Computed values

| Crystal | Symmetry | Case | Functional | Remark | Result |
|---|---|---|---|---|---|
| Sr$_{2}$CoZnO$_{2}$Se$_{2}$ | #156 | - | HSE06 | not the ground state | mean atomic volume 21 Å³ per atom |
| Ta2WAl9 | Fmmm | - | r2SCAN-L | - | formation enthalpy -0.3 eV/atom |
| hafnium molybdenum carbide (HfMoC) | #157 | - | PBEsol | - | D(E) averaged from about 0.2 eV below to about 0.2 eV above E$_{F}$ 0.587 states/eV per atom; G$_{Hill}$ 129.7 GPa; E$_{VRH}$ 330.5 GPa; elastic constant C$_{11}$ 418.1 GPa; elastic constant C$_{12}$ 146.4 GPa; elastic constant C$_{13}$ 161.5 GPa |
| ordered Si$_{0.5}$Ge$_{0.5}$ | #115 | [100] axis strained uniaxially by +3% | MACE-MPA-0 (machine-learned potential) | - | mean atomic volume 22 Å³ per atom |
| ZnCdTe2 | Pmc21 | - | r2SCAN+D4 | - | mean atomic volume 31 Å³ per atom |
| Sc-Au-In compound Sc$_{4}$Au$_{3}$In | #166 | under an applied pressure of 4.5 GPa | HSE06 | without LO-TO splitting | maximum zone-center phonon frequency (no LO-TO splitting) 238 cm^-1 |
| Mg$_{4}$SO$_{3}$ | #38 | - | r2SCAN+D3(BJ) | - | m$_{e}$* 0.34 m0 |
| Ba2NbSnO6 | Fm-3m | - | PBEsol | - | wavenumber of the lowest-lying optical phonon at the Brillouin zone centre (negative if imaginary) -117.5 cm^-1 |
| ordered ZrS$_{0.5}$SeTe$_{0.5}$ | #8 | - | GAM | doubtful: it includes the strain energy of another functional's geometry | formation enthalpy -0.8 eV/atom |
| ordered HfTa$_{0.5}$Nb$_{0.5}$C$_{2}$ | #25 | - | vdW-DF3-opt1 | - | mean atomic volume 12 Å³ per atom |
| AgAlSe2 | P42/m | - | WC | doubtful: it includes the strain energy of another functional's geometry | relative total energy (P-4m2 phase taken as zero) 36.54 meV per atom |
| strontium scandium oxide (Sr$_{3}$Sc$_{4}$O$_{9}$) | #166 | - | PBEsol | - | bulk modulus B$_{0}$ 128 GPa |
| Nb-Mo-Rh-Al compound NbMoRh$_{2}$Al$_{4}$ | #115 | - | PET-OMat-S (machine-learned potential) | - | G$_{Hill}$ 33.10 GPa; E$_{VRH}$ 92.71 GPa; elastic constant C$_{11}$ 175.7 GPa; elastic constant C$_{12}$ 169.1 GPa; elastic constant C$_{13}$ 122.7 GPa; elastic constant C$_{33}$ 214.9 GPa |
| tantalum platinum boride (Ta$_{3}$PtB$_{4}$) | #47 | - | BLYP | - | D(E) averaged from about 0.2 eV below to about 0.2 eV above E$_{F}$ 0.404 states/eV per atom |
| CsKAg2O4 | C2 | -3% biaxial strain in the (001) plane, other dimensions held | r2SCAN+D3(BJ) | - | wavenumber of the lowest-lying optical phonon at the Brillouin zone centre (negative if imaginary) 57.07 cm^-1; average ε$_{∞}$ 3.935; polarization-averaged long-wavelength refractive index 1.984 |
| zirconium niobium carbide (ZrNb$_{3}$C$_{4}$) | #221 | - | HISS+SOC | - | computed band gap E$_{g}$ 0.0 eV |